Simulation summary

Within GGA-PBEsol, elpasolite AlH6K2Li (remark: without LO-TO splitting) is found to have a maximum zone-center phonon frequency (no LO-TO splitting) of 1476 cm-1.

SrCuIn2Ge in I4mm was studied in GGA-PBEsol, where its in-plane ρλ product equals 15.72 10⁻¹⁶ Ω m², its νH equals 0.258, its isotropic aggregate VP equals 3.965 km/s, its polycrystalline shear wave velocity equals 2.265 km/s and its Debye temperature derived from elastic moduli equals 266.0 K.